Simulation summary

Formula; Case; Functional; Remark; Result
pristine Mo(110); ordered monolayer of the phosphonic acid C18H39O3P (R-PO(OH)2 → RPO3H* + ½ H2, R = octadecyl), 4.77 molecules per nm², 1 per cell; optB88-vdW on rev-vdW-DF2 geometries; "this kind of calculation missed its lab check; such changes were mostly too negative; noisy by about 0.05 eV"; work function change upon coating -2.71 eV
amorphous Si₂N₂O with surface coverages of 1.7 nm⁻² for NH₂, 3.4 nm⁻² for OH and 3.4 nm⁻² for NH; reaction O-H* + Si3H8 → O-SiH2(SiH3)* + SiH4, 1.18 nm² cell; optB88-vdW//r2SCAN+rVV10; "r2SCAN+rVV10 missed its lab check on barriers; its edge-sharing tetrahedra may be unusually reactive; one patch of a glass that a learned potential made; the slab has a lower form"; "activation energy from the adsorbed state 1.62 eV; E_TS relative to the separated reactants 0.90 eV"
Si₀.₅Ge₀.₅(100)-2×1 passivated with one chlorine atom per dimer atom; one impact of a neutral 25 eV Ar atom, incident along the normal, on a line that passes 0.53 Å from Cl 2.0 Å above the top and 1.22 Å from Ge at the top, slab at 0 K, at the moment of the greatest force on the projectile; RPBE on r2SCAN geometries; "not checked against measurements; one trajectory, not a mean"; potential energy with respect to the substrate at rest and the projectile at infinite separation 12.77 eV
the gas-phase dissociation WCl3(OH) → WCl3 + OH; -; CCSD(T)//ωB97X-D3(BJ); not checked against measurements; BDE at 0 K 4.12 eV
an isolated pair of neutral Ni and Te atoms; lowest electronic state found, the interaction energy over the bare nuclei's repulsion; scalar-relativistic r2SCAN; not checked against measurements; "screening function at an interatomic distance of 0.3 Å 0.129; screening function at an interatomic distance of 0.35 Å 0.101; screening function at an interatomic distance of 0.4 Å 0.0807; screening function at an interatomic distance of 0.45 Å 0.0650; screening function at an interatomic distance of 0.5 Å 0.0514; screening function at an interatomic distance of 0.6 Å 0.0330"
ruthenium at the Σ9 (221)[11̄0] symmetric tilt grain boundary in fcc copper; one solute atom per 0.77 nm²; DFT (PBEsol); the same calculation in r2SCAN missed its lab check; lowest segregation energy, referenced to a substitutional site in bulk Cu (negative values favour segregation) 0.01 eV
rock-salt MgO; H interstitial, charge -1, no free-carrier scattering, 1e20 defects/cm³; r2SCAN + T-matrix and Boltzmann transport; "this method missed its lab check on dopants that give free carriers; the defect's scattering is probably a little low"; "k_L (T = 200 K) 58.0 W/m-K; k_L (T = 400 K) 31.2 W/m-K; k_L (T = 600 K) 20.8 W/m-K"
Si(OSiH₃)₂(OH)-OSiH₃ + 2 HF reaction (aqueous, Si-O cleavage, SiO₂ cluster model); 3 further explicit waters, etchant at 1 mol/L, its parts already together, associative path; PBE0-D3(BJ)/SMD//B3LYP-D4; "this method missed its lab check; in ωB97M-V/SMD it lies below a neighboring minimum, so is no barrier from that side"; "ΔG of TS2 vs. separated reactants (H transfer, 25 °C) 52.1 kJ/mol; Gibbs free energy of TS3 (Si-O bond cleavage) relative to the separated reactants at 25 °C 52.8 kJ/mol"
TaCl₅/a-Al₂O₃ (7.2 F nm⁻²); coverage 0.90 per nm², intact; ωB97M-V//r2SCAN+rVV10; "not checked against measurements; one small patch, and a learned potential made the glass; the surface is metastable, as it has a lower form; a bond of the surface opens"; adsorption energy (negative if bound) -1.58 eV
amorphous AlF3; reaction AlI* + 2 F* → Al vacancy + AlF2I(g) at a top Al atom (originally bonded to 5 F), 1.39 nm² cell; ωB97M-V//r2SCAN+rVV10; "not checked against measurements; one site of one small amorphous model"; E_des(etch product) 4.06 eV
Ge-I; Li interstitial, charge +1, no free-carrier scattering; HSE06 (partly with r2SCAN force constants) + T-matrix and Boltzmann transport; the same calculation in r2SCAN missed its lab check on dopants that give free carriers; "lattice thermal conductivity (LTC) with 1 × 10^17 defects/cm^3 at T = 300 K 66.5 W/m-K; phonon thermal conductivity at 300 K and a defect density of 1 × 10¹⁸ cm⁻³ 66.4 W/m-K; lattice heat conductivity for 1 × 10¹⁹ defects per cubic centimeter at 300 K 65.6 W/m-K; lattice thermal conductivity κ_L (300 K, 1e20 defects/cm³) 59.7 W/m-K; phonon thermal conductivity at 300 K and a defect density of 1 × 10²¹ cm⁻³ 43.1 W/m-K"
gaseous CH2FCN; name: fluoroacetonitrile; PBE0-D3(BJ)//ωB97X-D3(BJ); not checked against measurements; "adiabatic electron affinity (anion strongly elongated) 0.15 eV; vertical photodetachment energy of the anion (markedly stretched structure) 2.98 eV"